Formula	Case	Functional	Remark	Result
m-ZrO2	Vac(O)-Ca(Zr), charge -1, spin 1/2, on the O site with 3 Zr at a mean 2.09 Å, about C1 symmetry, nucleus: O with 2 Zr at 1.99 to 2.03 Å and 1 Ca at 2.29 Å, 3.68 Å from the atom with the most spin	r2SCAN on HSE06 geometries	-	¹⁷O quadrupolar coupling constant CQ 1.41 MHz; net spin within the atom's Voronoi cell 0.022 electrons
CH2CHCCH surface species on a NiAl(100) slab with aluminum termination	-	RPBE//rev-vdW-DF2	the same calculation in rev-vdW-DF2 missed its lab check on binding energies	harmonic ΔG_ads at 200 °C, 10 Pa -1.38 eV; harmonic ΔG_ads at 300 °C, 10 Pa -1.07 eV; harmonic ΔG_ads at 400 °C, 10 Pa -0.77 eV
Si vacancy (V_Si) near the SiO2/4H-SiC(1-100) interface	1.1 Å into the 4H-SiC from interface 2, at a site bonded to 3 C + 1 O	HISS	one site in one model; shallow levels aren't counted; the defect moves or rebonds away from this site; includes a wider rearrangement of the stack; its rebonding leaves an atom further out short of a bond; a broken-symmetry spin state	stable charge state at the VBM of 4H-SiC 2 e; equilibrium defect charge with EF aligned to the bottom of the conduction band of 4H-SiC -3 e
a-InGaZnO4 cooled at a rate of 270 × 10¹² K/s	O atom (neighbours Zn at 1.92 Å (which has 4 O), In at 2.08 Å (6 O), In at 2.09 Å (5 O)), defect-free, quenched sample 5, rearranged to a lower form, 1 eV broadening, energy scale calibrated to ZnO's measured peak	r2SCAN with half a core hole	not checked against measurements; a learned potential made the glass	O K-edge XANES peak height (absolute cross section, peak 1 of 2) 0.93 Mb; O K-edge XAS peak cross-section (peak 2 of 2) 1.01 Mb
H diffusion along the coincidence interface of Mo(110) with two sheets of graphene	matched at 16:22 surface cells, rotated by 6.2°, graphene strained by -0.1% and -2.6%	RPBE+D4	the same calculation in r2SCAN missed its lab check; an idealized interface; its electronic state is unsure; its dispersion energy is unsure	energy of the segregated solute minus that at its most stable site in bulk Mo -0.79 eV
Zn at the Σ5 (001) twist grain boundary in fcc Ir	substituting on the most compressed Ir site, one solute atom per 0.74 nm²	r2SCAN	this method missed its lab check	solute segregation energy, referenced to a substitutional site in bulk Ir (negative values favour segregation) -0.11 eV
α-cristobalite SiO2(101) surface with 4.9 single silanol groups/nm²	reaction O-Ta(NMe2)4* + H2O2 → O-Ta(NMe2)3(OOH)* + HNMe2 (co-reactant's ligand exchange; following O-H* + Ta(NMe2)5 → O-Ta(NMe2)4* + HNMe2; the grafted Ta is bonded to one O of the surface), 1.63 nm² cell	transition-state theory on HSE06-D3(BJ)//r2SCAN+rVV10 with a ωB97M-V cluster correction	r2SCAN+rVV10 missed its lab check on barriers; a lower path may exist	log10(k/s⁻¹) from the adsorbed state at 300 °C 9.6; log10(k/s⁻¹) from the adsorbed state at 400 °C 10.0
hydroxylated (111)-oriented slab of bixbyite In2O3 with 3.4 bridged OH groups per nm²	C atom (in C12H33HfN4; bonded to 2 H, N and C; C-N 1.49 Å, C-C 1.52 Å; one of 2 alike) of reacted Hf(NEtMe)4 (turned into C12H33HfN4 (with H from the slab, on O)), coverage 0.56 per nm²	HSE06 ΔSCF on r2SCAN+rVV10 geometries	not checked against measurements; other products may be lower	C 1s BE shift from C with 2 H, N and C as bonded neighbors in TEMAH vapor -0.42 eV